DFT results

ZrTa<sub>3</sub>Al<sub>2</sub> (Fmm2), on the lattice of ZrTa3Ga2
functional: r2SCAN+SOC
density of states within about 0.2 eV of the Fermi level: 0.449 states/eV per atom

Ca<sub>2</sub>Al<sub>2</sub>In (Immm)
functional: r2SCAN
density of states within about 0.2 eV of the Fermi level: 0.560 states/eV per atom
Drude plasma energy (mean over directions): 4.872 eV
resistivity times mean free path, ρλ (mean over directions): 15.22 10⁻¹⁶ Ω m²

Sr<sub>3</sub>MgO (Pm-3m)
functional: r2SCAN
density of states within about 0.2 eV of the Fermi level: 0.700 states/eV per atom
Drude plasma energy (mean over directions): 3.112 eV
resistivity times mean free path, ρλ (mean over directions): 21.44 10⁻¹⁶ Ω m²

Y<sub>2</sub>C electride (R-3m), +0.8% biaxial strain in the (0001) plane
functional: BEEF-vdW
density of states within about 0.2 eV of the Fermi level: 0.920 states/eV per atom
mean Fermi velocity: 2.027 10⁵ m/s
energy relative to the unstrained cell: 1.632 meV/atom
mean in-plane stress, positive in tension: 1.431 GPa

Ir<sub>2</sub>CuZn<sub>3</sub> (Cmmm)
functional: PBEsol
density of states within about 0.2 eV of the Fermi level: 0.195 states/eV per atom
shear modulus (Hill average): 73.32 GPa
Young's modulus (Hill average): 195.8 GPa
Poisson's ratio (Hill average): 0.335
longitudinal speed of sound in a polycrystal: 4.660 km/s
transverse speed of sound in a polycrystal: 2.321 km/s

Cu<sub>2</sub>GeTe<sub>3</sub> (Imm2)
functional: PBEsol
density of states within about 0.2 eV of the Fermi level: 0.179 states/eV per atom
shear modulus (Hill average): 23.32 GPa
Young's modulus (Hill average): 61.71 GPa
Poisson's ratio (Hill average): 0.323
longitudinal speed of sound in a polycrystal: 3.809 km/s
transverse speed of sound in a polycrystal: 1.948 km/s

Au<sub>2</sub>In (I4/mmm)
functional: PBEsol
density of states within about 0.2 eV of the Fermi level: 0.326 states/eV per atom
mean Fermi velocity: 11.24 10⁵ m/s
shear modulus (Hill average): 18.56 GPa
Young's modulus (Hill average): 52.78 GPa
elastic constant C11: 113.4 GPa
elastic constant C12: 97.52 GPa

ordered ScGa<sub>0.5</sub>Al<sub>0.5</sub> (Pmma)
functional: AM05
density of states within about 0.2 eV of the Fermi level: 0.453 states/eV per atom

NiCu<sub>2</sub>Sn (Amm2)
functional: AM05
density of states within about 0.2 eV of the Fermi level: 0.440 states/eV per atom

YScTe (P4/nmm)
functional: LDA
remark: doubtful: the average over energy may be far from the value at the Fermi level itself, and can even change the other way
density of states within about 0.2 eV of the Fermi level: 0.885 states/eV per atom

ordered Hf<sub>1.5</sub>Ti<sub>0.5</sub>Sn (Fmm2)
functional: r2SCAN
density of states within about 0.2 eV of the Fermi level: 0.370 states/eV per atom
shear modulus (Hill average): 63.16 GPa
Young's modulus (Hill average): 160.8 GPa
Poisson's ratio (Hill average): 0.273
longitudinal speed of sound in a polycrystal: 4.367 km/s
transverse speed of sound in a polycrystal: 2.440 km/s

NbMo<sub>7</sub> (Cmmm)
functional: LDA
density of states within about 0.2 eV of the Fermi level: 0.596 states/eV per atom

HfCuGe (P6<sub>3</sub>mc), on the lattice of HfCuSn
functional: r2SCAN
density of states within about 0.2 eV of the Fermi level: 0.343 states/eV per atom

LiGdPtGe<sub>2</sub> (I-4m2)
functional: r2SCAN
density of states within about 0.2 eV of the Fermi level: 0.334 states/eV per atom
spin polarisation near the Fermi level: -11.42 %
shear modulus (Hill average): 56.42 GPa
Young's modulus (Hill average): 143.6 GPa
elastic constant C11: 165.1 GPa
elastic constant C12: 57.34 GPa

Al<sub>3</sub>BP<sub>3</sub>Sb (P3m1), at 4 GPa
functional: TM
density of states within about 0.2 eV of the Fermi level: 0.163 states/eV per atom

Ni<sub>2</sub>Cu<sub>2</sub>Al (I4/mmm)
functional: WC
density of states within about 0.2 eV of the Fermi level: 0.432 states/eV per atom